crystal & space group & case & functional & remark & result \\
\hline
single He atom inserted into amorphous W$_{2}$N & - & in one cell, at the most stable site, with nearby atoms N 2.14, N 2.26, N 2.38, N 2.45, W 2.57, W 2.82, W 2.85, W 2.86, W 2.95, W 3.23, W 3.23, W 3.27 Å away & r²SCAN & a learned potential made the glass & Bader charge of He -0.06 e; rough partial volume of He 2.7 Å³; largest displacement of a host atom (one of N) 0.19 Å \\
single He atom inserted into amorphous WSi$_{2}$ & - & in one cell, at the most stable site, with nearby atoms Si 2.55, Si 2.64, Si 2.68, Si 2.69, Si 2.71, Si 2.73, Si 2.75, W 2.96, W 3.39, W 3.41, W 3.44, W 3.45, W 3.55, W 3.61, W 3.76 Å away & r²SCAN & a most stable site has a host atom moved to another place, and a lower one may have been missed; a learned potential made the glass & Bader charge of He -0.07 e; rough partial volume of He 5.6 Å³; largest displacement of a host atom (one of Si) 3.00 Å \\
tungsten mononitride (WN) & Pm$\bar{3}$m & He bound to the W vacancy, He coordinated by 4 N & r²SCAN & - & Bader charge of He -0.08 e; Bader volume of He 5.0 Å³ \\
amorphous-phase Sc$_{2}$O$_{3}$ & - & one He atom, static structure, most stable location in one simulation box, center-to-nearest-atom distance in undisturbed glass: 2.06 Å, shortest contact: He···Sc 2.29 Å & r2SCAN+rVV10 & a learned potential made the glass & Bader charge of He -0.04 e; largest displacement of an atom of the glass 0.28 Å; strain energy of the glass 0.08 eV \\
IrAl & Pm$\bar{3}$m & He bound to the Al vacancy, helium with 8 Ir and 6 Al in its coordination shell & r²SCAN & the real crystal is probably full of vacancies, unlike this ideal one & Bader charge of He -0.09 e; Bader volume of He 4.8 Å³ \\
nickel monoaluminide (NiAl) & Pm$\bar{3}$m & He$_{i}$ diffusion, rate-limiting transition state for 3D diffusion, He with 2 Ni and 3 Al neighbors & r²SCAN & - & Bader charge of He -0.20 e; Bader volume of He 4.1 Å³ \\
amorphous-phase MgSiO$_{3}$ & - & one He atom, at one cell's bottleneck, in a ring of 3 Mg, 3 Si and 6 O atoms, centred 1.73 Å from the nearest atom of the undisturbed glass, closest contact He to Mg 1.93 Å, at the transition state & r2SCAN+rVV10 & a learned potential made the glass & Bader charge of He -0.04 e; largest displacement of an atom of the glass 0.33 Å; strain energy of the glass 0.30 eV \\
amorphous-phase Y$_{2}$Si$_{2}$O$_{7}$ & - & one He atom, static structure, most stable location in one simulation box, center-to-nearest-atom distance in undisturbed glass: 2.57 Å, shortest contact: He···O 2.60 Å & r2SCAN+rVV10 & a learned potential made the glass & Bader charge of He -0.02 e; largest displacement of an atom of the glass 0.04 Å; strain energy of the glass 0.00 eV \\